DFT results

layered hexagonal Al0.75Sc0.25N (layers constrained to be planar) co-doped with 4.17% Hf on the cation sublattice and 4.17% C on the anion sublattice (stress-free, Al34Sc12Hf2C2N46 SQS supercell, one configuration) was studied in GGA-PBEsol (remark: not checked against measurements), where its unit-cell dimension a equals 3.418 angstrom and its unit-cell edge c equals 4.299 angstrom.
Within HSE06 + one-dimensional multiphonon theory, the F–Be complex (F_N–Be_Ga) in alpha-GaN (overall spin moment 1 μB when the defect charge is 0, 0 μB when it is -1) (remark: one charge is never the lowest (negative U); other routes probably dominate; such values missed their lab check badly, and real capture can be far faster) is found to have a direct multiphonon hole capture cross-section at 300 K, charge state -1 of 4.3e-21 cm², a direct multiphonon hole capture cross-section at 150 K, charge state -1 of 3.4e-22 cm², a direct multiphonon hole capture cross-section at 450 K, charge state -1 of 4.5e-20 cm², a hole capture coefficient Cp at 300 K by direct multiphonon capture, initial charge state -1 of 4.3e-14 cm³/s and an apparent activation energy Eσ for hole capture at charge -1, from the cross-section near 300 K of 0.13 eV.
Within optB88-vdW//rev-vdW-DF2, cleavage of hydrogen from surface-bound CH3OH, with CH3O and H both staying adsorbed, on Ni2Al3(10-11) terminated by aluminum (remark: not checked against measurements) is found to have a reaction energy relative to isolated adsorbed species, without coadsorbate interactions of -1.60 eV.
Within r²SCAN, an O atom (bonded to 2 Ga and 1 Zn; 3.62 Å from the defect) at interstitial H (charge +1; as a hydroxyl; nearest metals Ga at 2.3 Å, Zn at 2.5 Å, Zn at 2.5 Å, Ga at 2.9 Å and Ga at 3.1 Å) in amorphous GaZnO_x (Ga/Zn = 2/1) (remark: not checked against measurements; a learned potential made the glass; without the cell's charged background, about 0.2 eV higher per unit of positive charge; with the core hole its sign may differ) is found to have an O 1s binding energy shift in the initial-state approximation, relative to the O mean in the pristine film of -0.18 eV and an O 1s binding energy shift in the initial-state approximation, relative to the same atom without the defect of 0.27 eV.
A surface Al atom (bonded to 3 N, and to N of the adsorbate; 0.1 Å above the adsorbate-free surface's top heavy atom) beside intact adsorbed SiMe3(NHSiMe3) on pristine AlN (10-10) facet (adsorption density 0.59 nm⁻²) was studied in r2SCAN ΔSCF on r2SCAN+rVV10 geometries (remark: its lab check passed, but had no case like this; its calibration, in a metal, may not carry over; at best metastable, as a reacted form is lower), where its binding energy Eb of the aluminum 2p3/2 level with respect to the vacuum level of the surface without adsorbates (calibrated to one measured line) equals 77.97 eV.
Sr on Hf's site next to interstitial H in HfO2 (Pca21) (charge 0, spin 1/2, about C1 symmetry, nucleus: Sr with 7 O at 2.32 to 2.49 Å and 1 H at 2.41 Å, part of the defect, 2.32 Å from the atom with the most spin) was studied in DD-PBE0 on HSE06 geometries (remark: this charge is never the stable one; the electron may be partly the host's own; the isotropic part lacks core polarization), where its ⁸⁷Sr Fermi contact constant a equals -20.1 MHz and its axial hyperfine constant b(⁸⁷Sr) (with A∥ = a + 2b) equals -7.15 MHz.
Within PBE0-D3(BJ)/SMD//B3LYP-D4, NH4⁺-assisted Ge–Si cleavage by aqueous HF2⁻ in the Ge(SiH3)2(OH)-SiH3 model of SiGe (3 additional explicit water molecules, 1 M preassociated etchant, direct pathway without adduct formation) (remark: this method missed its lab check; in ωB97M-V/SMD it lies below a neighboring minimum, so is no barrier from that side) is found to have a ΔG‡ of TS2 (2 H transfers) measured from the separated reactants at 25 °C of 150.0 kJ/mol.
A free-standing 0.78 nm thick (111) film of RuAl (Pm-3m) (9 atomic layers, both faces Al-terminated, 300 K, current along [10-1], by projection on atomic spheres) was studied in r²SCAN, where its relative contribution of atomic layer 5 from the top (aluminum) to the ballistic conductance equals 0.6 %.
Within HISS, the Ni–Se complex (Ni_i–Se_Si) in diamond cubic Si (overall spin moment 1 μB when the defect charge is +1, 0 μB when it is 0) is found to have a generalised configuration coordinate offset ΔQ between the +1 and 0 charge states of 1.71 amu^½ Å and a largest atomic displacement between the +1 and 0 charge states of 0.14 angstrom.
Within r2SCAN+rVV10, the reaction F(g) → F(surface) on copper (100) surface, bare before adsorption, with 1.0 × 10¹⁴ F atoms/cm² adsorbed (surface area of 1.01 nm² per cell) (remark: this method missed its lab check) is found to have a mean energy change of the reaction on going from zero to this coverage of -4.17 eV.
Ag replacing Zn in zinc-blende SZn (F-43m) (overall spin moment 2 μB when the defect charge is +1, 1 μB when it is 0) was studied in DD-r2SCAN, where its generalised configuration coordinate offset ΔQ between the +1 and 0 charge states equals 2.00 amu^½ Å and its largest atomic displacement between the +1 and 0 charge states equals 0.09 angstrom.
A surface W atom (bonded to H, O and 10 W; 1.2 Å below the adsorbate-free surface's top heavy atom) beside the adsorbed product of the step H2S → SH* + H* (H2S dissociates at a bond to H) on 0.5 ML O(3-fold hollow)/W(110)-(2×1) (adsorption density 0.88 nm⁻²) was studied in PBEsol ΔSCF on r2SCAN+rVV10 geometries (remark: its lab check passed, but had no case like this; the product may have lower forms), where its binding energy of the W 4f7/2 photoemission line (zero at the Fermi level, calibrated using one measured line) equals 31.54 eV and its W 4f7/2 chemical shift referenced to the substrate's own W 4f7/2 line equals 0.15 eV.